Calculations on neutral antisite nitrogen on the selenium sublattice in monoclinic ZnN₂H₄Se (P2₁) (32-atom host supercell) with PBE0 yield a calculated HOMO-LUMO gap of 2.403 eV, a net spin magnetisation per cell of 1 μB and a max. atomic spin moment ms of 0.593 μB.
Calculations on a 2D sheet of Fe₂AsPTe₆ with SCAN yield a calculated E_gap of 0.00 eV.
With HSE03, we obtain for Y substituting for Eu in EuF2 (Fm-3m) (25% Y) a net spin magnetisation per cell of 21.93 μB and a max. atomic spin moment ms of 6.789 μB.
With DFT-PBE, we obtain for chalcopyrite BeSiN₂ (I4̄2d) a lattice constant a of 4.087 angstrom, a c-axis length of 8.191 angstrom, a density of 3.161 g/cm3, a ⟨dNN⟩ of 1.766 angstrom and a shortest interatomic distance d_min of 1.761 angstrom. When BeSiN2 (wurtzite, P63mc) is measured, the density is 3.24 g/cm³ (X-ray density).
With optB88-vdW, we obtain for tellurium-site bromine (site 2 of 4) in trigonal TaW₃Se₄Te₄ (P3m1) (substitution level 1/12) (remark: doubtful: it includes the strain energy of another functional's geometry) an energy of substitution of 0.44 eV.
With PBEsol+D3(BJ), we obtain for the neutral antimony vacancy (7-fold site) in orthorhombic Sb₂Te₃ (Pnma) (Te-rich environment, 40 atoms per supercell) (remark: doubtful: it includes the strain energy of another functional's geometry) an energy of formation of 2.07 eV.
With DFT (r2SCAN), we obtain for C3Si (R3m) a calculated lowest direct band-gap energy E_dir of 3.443 eV.
With hybrid DFT (HSE06), we obtain for hexagonal Mg₄AsBr₃Cl₂ (P6̄2m) a calculated widest band gap in the vicinity of the Fermi level of 2.991 eV and a calculated HOMO-LUMO gap of 2.991 eV.
With DFT (r2SCAN), we obtain for the monoclinic TaAs₂ (100) surface (C2/m) (slab thickness = 4.1 Å) a surface formation energy of 1.13 J/m2.
Calculations on a neutral native lithium interstitial in hexagonal LiO (P6₃/mmc) (32-atom host supercell) with r2SCANh yield a calculated HOMO-LUMO gap of 2.715 eV, a net spin magnetisation per cell of 1 μB and a max. atomic spin moment ms of 0.433 μB.
With DFT (LDA), we obtain for the neutral zinc vacancy in cubic ordered Mg₀.₇₅Zn₀.₂₅O (Pm3̄m) (32-atom supercell, referenced to the pure elements) (remark: doubtful: it includes the strain energy of another functional's geometry) an energy of formation of 4.27 eV.
With DFT-PBEsol, we obtain for the trigonal ordered Ta₀.₅Nb₀.₅N (101̄0) surface (P3̄m1) (slab thickness = 10.0 Å) a ⟨dNN⟩ of 2.160 angstrom, a film thickness t from the outermost nuclear positions of 8.768 angstrom and a shortest interatomic distance d_min of 2.079 angstrom.
Calculations on the (110) surface of MgZrRuIn (P4mm) (9.3 Å film) with optB88-vdW yield a work function of 3.84 eV.
Calculations on a (110) thin film of KHg₂ (slab thickness of about 9 Å) with WC yield a calculated E_gap of 0.00 eV.
Calculations on monoclinic SnPb₃Ge₄Si₄ (Cm) with MACE-MPA-0 (machine-learned potential) yield a volume of 27.1 A^3/atom.
With DFT-PBEsol, we obtain for indium-site tin (site 1 of 4) in triclinic In₂GaAlAs₂P₂ (P1) (substitution level 1/8) a lattice constant a of 4.098 angstrom, a b-axis length of 7.096 angstrom, a c-axis length of 14.13 angstrom, an average distance from the dopant site to its 4 nearest neighbors of 2.584 angstrom and a per-atom volume change ΔV/V0 of 0.908 %.
With DFT-PBEsol, we obtain for the (110) surface of 3C-SiC (F-43m) (12.3 Å film, hydrogen-capped) a surface formation energy with respect to the bulk and H₂ molecules of -0.042 J/m2.
With MACE-MPA-0+D3(BJ) (machine-learned potential), we obtain for orthorhombic ordered Na₀.₇₅Li₀.₂₅C (Pmm2) a heat of formation of 0.16 eV atom⁻¹.
With DFT (LDA), we obtain for tin-site indium in trigonal SnSi₅Ge₆ (P3m1) (substitution level 1/4) (remark: doubtful: it includes the strain energy of another functional's geometry) an energy of substitution of 0.05 eV.
With DFT (LDA), we obtain for the orthorhombic ScTiN₂ (010) surface (Pmmn) (slab thickness = 8.8 Å) a surface formation energy of 1.54 J/m2.
With HSEsol, we obtain for the rhombohedral Y₂GaInN₄ (112̄0) surface (R3̄m) (slab thickness = 6.7 Å) an electron affinity of 2.52 eV.
With DFT-PBEsol, we obtain for the rhombohedral ordered Sc₀.₅Al₀.₅N (112̄0) surface (R3̄m) (slab thickness = 9.1 Å) an E_vac − E_VBM of 3.78 eV.
Calculations on rhombohedral ordered AlP₀.₅As₀.₅ (R3m) with DFT (r2SCAN) yield a hole effective mass (harmonic mean over directions) of 0.306 m_0.
Calculations on the tetragonal Fe₂CoPd (110) surface (P4/mmm) (slab thickness = 7.8 Å) with WC yield a magnetic moment of 2.02 μ_B/atom.